gaseous GeEt4, name: tetraethylgermane by binary-encounter-Bethe (BEB) theory on G0W0 levels//ωB97X-D3(BJ) (remark: not checked against measurements) => total electron impact ionisation cross-section at 70 eV 28.7 Å², total electron impact ionisation cross-section at 100 eV 27.5 Å², total electron impact ionisation cross-section at 200 eV 21.3 Å², total electron impact ionisation cross-section at 500 eV 12.2 Å², total electron impact ionisation cross-section at 1000 eV 7.33 Å²
luzonite Ga0.75Al0.25As [P-43m], Sb on the Ga site (Sb_Ga), chemically ordered alloy by DD-RSH-CAM (remark: a charge may not be stable) => acceptor ionization energy (-1/0) 1.81 eV, E_CBM - E(-1/0) 0.09 eV
diamond cubic Si [Fd-3m], In on Si's site next to interstitial O, net spin 0 μB at charge +1 and 1 μB at charge 0 by DD-r2SCAN => E(0/+1) - E_VBM 0.06 eV, donor ionization energy (0/+1) 1.09 eV
the gas-phase protolysis SiHI(CH3)2 + HI → SiHI2CH3 + CH4 by ωB97X-D3(BJ) => activation entropy ΔS‡ at 298 K and 1 bar for the singlet pathway from isolated reactants -146.8 J/(mol K), ZPE correction to the singlet barrier height measured from the isolated reactants 8.5 kJ/mol
rhombohedral LaAlO3 [R-3c], vacancy of Al, net spin 0 μB at charge -1 and 1 μB at charge -2 by HSE06 (remark: one charge is never the lowest (negative U)) => E(-2/-1) - E_VBM 1.26 eV, E_CBM - E(-2/-1) 4.20 eV
2×2 In adatom structure of clean InN(000-1), reaction C3H8(g) → CH(CH3)2* + H* (dissociative adsorption; CH(CH3)2 goes to the In adatom and H to the N rest atom) at an adatom and the nearest rest atom (bare In and bare N), periodic surface cell, 1.30 nm² by HSE06-D3(BJ)//r2SCAN+rVV10 (remark: r2SCAN+rVV10 missed its lab check on barriers; a spin crossing wasn't calculated) => E_a from the adsorbed state 0.42 eV, apparent activation energy (TS relative to the separated reactants) -0.11 eV, ΔE‡_rev 2.46 eV, max(E_j − E_i) over all states i and later states j of the reaction path 0.42 eV
reaction TaCp2N* → TaCpN* + (Cp)* on N-terminated ε-TaN(10-11) by rev-vdW-DF2 (remark: this method missed its lab check; an adsorbate's ring lies on the surface, and has nearly left its metal) => activation energy (E_a) relative to the adsorbed reactant state 0.26 eV
4H-SiC, antisite Si on the C sublattice neighboring vanadium on the Si site, 4H polytype, charge +3, on the C site with 4 Si at 1.88 to 1.90 Å, atom: Si with 3 C at 1.83 to 1.94 Å and 1 V at 2.33 Å, 2.0 Å from the defect by r2SCAN => Si Bader charge q (ground state) 2.09 e, Bader charge difference Δq of Si (defective minus pristine crystal) -0.65 e
cubic Sc2O3, F–N complex (F_O–N_O), charge 0, atom: N with 4 Sc at 2.03 to 2.10 Å, part of the defect by r2SCAN => N Bader charge q (ground state) -1.73 e
p(2×2) asymmetric-dimer reconstruction of clean Ge(100), C atom (in C2H6In; bonded to 3 H and In; one of 2 alike) of the adsorbed product of the step InMe3 → InMe2* + Me*, coverage = 0.78/nm2 by PBEsol ΔSCF on r2SCAN+rVV10 geometries (remark: not checked against measurements; the product may have lower forms) => C 1s XPS chemical shift vs. gas-phase In(CH3)3 (C bonded to 3 H and In) -1.49 eV
pristine bixbyite-type In2O3(111), F atom (in F5W; bonded to W; F-W 1.83 Å; one of 2 alike) of reacted WF6 (split into F5W (on In and O) and F (on In)), coverage = 0.56/nm2 by PBEsol ΔSCF on r2SCAN+rVV10 geometries (remark: its lab check passed, but had no case like this; other products may be lower; less sure, as electrons probably drifted into a level that the hole pulls down) => F 1s core ionization energy (relative to the vacuum level of the surface with no adsorbate, calibrated using one experimental peak) 691.51 eV
silanol-terminated SiO2(101) in the α-cristobalite structure, α_OH = 4.9 OH/nm² (single silanols only), reaction O-WCl4* + H2S → O-WCl3(SH)* + HCl (co-reactant's ligand exchange; following O-H* + WCl5 → O-WCl4* + HCl; the grafted W is bonded to one O and one OH of the surface), periodic surface cell, 1.63 nm² by r2SCAN+rVV10 (remark: the saddle may be that of another motion) => lower bound on ν_imag at the transition state 97 1/cm
gas-phase reaction In(CH3)2I + HI → In(CH3)I2 + CH4 by transition-state theory with Eckart tunneling on PBE0-D3(BJ)//ωB97X-D3(BJ) (remark: the same calculation in ωB97M-V missed its lab check on rates) => log₁₀ of the second-order rate constant (cm³ molecule⁻¹ s⁻¹) in the infinite-pressure limit at 100 °C -16.2, log₁₀ of the second-order rate constant (cm³ molecule⁻¹ s⁻¹) in the infinite-pressure limit at 200 °C -15.6, log₁₀ of the second-order rate constant (cm³ molecule⁻¹ s⁻¹) in the infinite-pressure limit at 300 °C -15.2, log₁₀ of the second-order rate constant (cm³ molecule⁻¹ s⁻¹) in the infinite-pressure limit at 400 °C -14.9
indium gallium oxide (amorphous, 2 In per 1 Ga), In atom (neighbours O at 2.10, 2.10, 2.12, 2.24 and 2.26 Å; nearest metal Ga at 3.18 Å; 2.59 Å from the defect) at interstitial H (charge +1; as a hydroxyl; nearest metals In at 2.6 Å, In at 2.6 Å, In at 2.8 Å, Ga at 2.8 Å and Ga at 3.0 Å) by LAK on r2SCAN geometries (remark: such values missed their lab check, which had only other elements; a learned potential made the glass) => C_Q(¹¹⁵In) -215 MHz, EFG asymmetry parameter η 0.23
β-Ga2O3:Ti (C2/m, [Ti] = 6.3×10²⁰ cm⁻³, on 1.67% of Ga sites), charge-neutral periodic doping, site bonded to 6 oxygen atoms, cell fixed to the undoped r2SCAN lattice, no spin-orbit interaction by LAK on r2SCAN geometries (remark: not checked against measurements; dopant states pin the Fermi level, so the carrier count is an estimate) => Ti character of the CBM 2.5 %, conduction band edge spin splitting (minority minus majority) 0.009 eV
the aqueous cleavage of the Si-O bond of SiF3-OGa(OH)2(H2O) (a cluster model of a silicate of Ga) by HF, 3 further explicit waters, etchant at 1 mol/L, associative path by ωB97M-V/SMD//B3LYP-D4 (remark: this method missed its lab check; the metal has fewer neighbors than in many solids, so may react far more easily than its film; the metal may hold too few waters; forms with a further bridge, which can be much lower, were left out) => gas-phase electronic contribution to the activation free energy at 25 °C -66.6 kJ/mol, implicit-solvent correction to the activation free energy at 25 °C 95.8 kJ/mol, zero-point vibrational energy (ZPVE) contribution to the Gibbs energy of activation at 25 °C 3.2 kJ/mol, thermal enthalpy term in the activation free energy at 25 °C -2.9 kJ/mol, ΔG‡ − ΔH‡ at 25 °C (entropic term, −TΔS‡) 4.9 kJ/mol
octafluorocyclobutane adsorbed on hydroxylated wurtzite ZnO(0001), with 5.6 bridging OH per nm², intact molecule, surface coverage 0.92 nm^-2 by r2SCAN+rVV10 (remark: the slab has an unscreened polarization field) => surface preparation energy (distortion to the adsorption geometry) 0.02 eV, adsorbate distortion energy 0.02 eV, interaction energy between the distorted adsorbate and distorted surface -0.61 eV, non-local dispersion part of the adsorption energy -0.38 eV
F-decorated V_O near the interface between Al2O3 and cation-terminated In0.5Ga0.5As(001), distance into In0.5Ga0.5As from interface 1: 0.1 Å (upper cation-terminated (001) face of In0.5Ga0.5As, Al2O3 overlayer) by HSE06 (remark: one site in one model; this method missed its lab check) => one third of the trace of the 115In hyperfine tensor A, atom with the most spin, charge state 0 5793.3 MHz
macedonite (TiPbO3), Sc on the Pb site (Sc_Pb) by r2SCAN => nearest-neighbour Sc–O distance, charge state +1 2.10 Å, magnitude of the Sc displacement from its lattice site for defect charge +1 0.50 Å, nearest-neighbour Sc–O distance, charge state 0 2.10 Å, magnitude of the Sc displacement from its lattice site for defect charge 0 0.50 Å
C on O's site with added H near the interface of amorphous HfO2 on amorphous InGaZnO4, 3.1 Å into the amorphous InGaZnO4 from interface 1 by HISS (remark: one site in one model; one charge is only metastable; the passivant doesn't stay bonded at the defect; includes a wider rearrangement of the stack; its depth differs with its charge; the same calculation in HSE06 missed its lab check) => (+3/+2) charge transition level above the VBM of amorphous InGaZnO4 4.86 eV
2H-phase WS2 (P63/mmc) with 6.25% substitution of Cl for S (dopant density 2.3×10²¹ cm⁻³), bulk vdW solid, neutral dopant array, undoped-host lattice parameters from r2SCAN+rVV10, site point group 3m, SOC off by LAK on r2SCAN+rVV10 geometries (remark: not checked against measurements; another form is close in energy, and other methods may prefer it; its carriers are neither clearly free nor bound) => ΔE_V on doping (host-core aligned) -0.078 eV, VBM spectral weight 97 %, projection of the VBM state onto Cl 0.5 %, valence-band-edge spin splitting ΔE_v (minority − majority) 0.049 eV, doping-induced conduction band edge shift (aligned at the host cores) -0.224 eV, spectral weight retained by the conduction band edge 76 %
CHCHCCC adsorbed on the Co/Si-terminated CoSi2(110) surface by RPBE//rev-vdW-DF2 (remark: the same calculation in rev-vdW-DF2 missed its lab check) => formation energy (reference species: CH4(g), H2(g)) 7.79 eV
Fe(s) [Im-3m], etch reaction Fe(s) + 2 HCl(g) + 2 PMe3(g) → FeCl2(PMe3)2(g) + H2(g) by r2SCAN+rVV10 => overall ΔE per removed atom -2.21 eV
reaction Al(CH3CH(CH2)CH3)(EtCp)* → Al(EtCp)* + CH3CH(CH2)CH3* on Al-terminated NiAl(100) by r2SCAN+rVV10//rev-vdW-DF2 (remark: this method puts whole depositions too far uphill; an adsorbate's ring lies on the surface, and has nearly left its metal) => ΔE_r (each adsorbed species calculated separately) -0.38 eV